InGaZnO4 (amorphous), Zn atom (bonded to 4 O; 3.05 Å from the defect) at an O vacancy holding one H (charge +1; as H on metal; the missing O was bonded to 3 In and 1 Zn; nearest metals In at 2.1 Å, In at 2.3 Å, In at 2.4 Å, Zn at 2.4 Å and Zn at 3.0 Å); r2SCAN meta-GGA (remark: such values missed their lab check; a learned potential made the glass); nuclear quadrupole coupling constant C_Q of ⁶⁷Zn: -15.0 MHz; ηQ: 0.68